Simulation summary

Task: estimate the HSE03 result for YScAu2Ga2 (space group P-3m1, #164).
Answer: calculated band gap 0.00 eV

Task: estimate the HSE06 result for Cr4IrRh3 (space group I4/mmm, #139) (remark: doubtful: the cell and its end members may not have kept one structure).
Answer: energy of mixing from CrRh and CrIr in the P4/mmm structure -6.894 meV/atom

Experimentally, V3Ge (cubic, Pm-3n) has a formation enthalpy of -141.2 kJ/mol (298 K).
Q: What does PET-OMAD-S (machine-learned potential) give for V3Ge (space group P4/mmm, #123)?
A: The formation energy is -0.28 eV per atom.

Q: What does PET-MAD-S 1.6+D3(BJ) (machine-learned potential) give for FrMgI3 (space group P63/mmc, #194)?
A: The shear modulus (Hill average) is 6.98 GPa, the Young's modulus (Hill average) is 17.97 GPa, the elastic constant C11 is 27.70 GPa, the elastic constant C12 is 8.84 GPa, the elastic constant C13 is 4.47 GPa and the elastic constant C33 is 35.69 GPa.